DFT results

At the SOGGA level, tetragonal CoPd₃Ni₄ (No. 139) shows a net magnetization of 0.71 Bohr magnetons per atom. According to r2SCAN+rVV10, tetragonal FeRh₅Ga₄ (No. 123) has a net magnetization of 0.43 Bohr magnetons per atom. At the r2SCAN+rVV10 level, trigonal PbMn₂Cl₆ (No. 162) shows a net magnetization of 1.11 Bohr magnetons per atom. At the vdW-DF2 level, the (110) surface plane of monoclinic CaV₃O₈ (No. 12) (9.3-Å-thick slab) shows a net magnetization of 0.08 Bohr magnetons per atom. According to vdW-DF-cx, monoclinic VMoS₂Se₂ (No. 8) has a net magnetization of 0.13 Bohr magnetons per atom. At the DFT-PBEsol level, Sr2UAg2S5 (C2/m) shows a net magnetization of 0.20 Bohr magnetons per atom. At the hybrid DFT (HSE06) level, the (110) surface of TiVO4 (Pmma) (4.0 Å film) shows a net magnetization of 0.17 Bohr magnetons per atom. At the DFT-PBEsol level, the (101̄1) surface plane of rhombohedral Co₃Ni₂ (No. 166) (8.5-Å-thick slab) shows a net magnetization of 1.29 Bohr magnetons per atom. At the hybrid DFT (HSE06) level, the (001) surface plane of monoclinic Nb₂Co₇ (No. 12) (11.7-Å-thick slab) (remark: doubtful: the cells may be in different spin or electronic states, so their differences needn't come from the stated change) shows a net magnetization of 1.19 Bohr magnetons per atom. According to hybrid DFT (HSE06), Na2MoCl6 (P-31m) has a net magnetization of 0.22 Bohr magnetons per atom. At the DFT-PBEsol level, the (110) surface plane of tetragonal ZrMoO₄ (No. 141) (5.3-Å-thick slab) shows a net magnetization of 0.33 Bohr magnetons per atom. At the LDA+SOC level, tetragonal SrMnPdAs₂ (No. 119) shows a net magnetization of 0.63 Bohr magnetons per atom.